DFT results

hexagonal K₆HgTe₄ in P6₃mc / PBE / density: 3.414 g/cm³ / ⟨dNN⟩: 3.257 Å / lattice constant a: 11.18 Å / lattice parameter c: 8.501 Å / mean distance d_avg of the 4 nearest atoms from the Hg site: 2.931 Å
orthorhombic BaCaHf₂O₆ in Pmm2, pressure: 6 GPa / PBEsol / V/N: 13.7 Å³ per atom
monoclinic NbMoN₂ in Cm / PBEsol / lattice constant a: 12.45 Å / lattice parameter b: 2.878 Å / lattice parameter c: 7.563 Å / density: 8.850 g/cm³ / ⟨dNN⟩: 2.169 Å / ∠(a, c) of the conventional cell: 115.7 deg
cubic HgY in Pm-3m / r2SCAN / density of electronic states g(E) within roughly 0.2 eV on either side of the Fermi level: 0.710 states/eV per atom / mean magnitude of the group velocity on the Fermi surface: 5.189 10⁵ m/s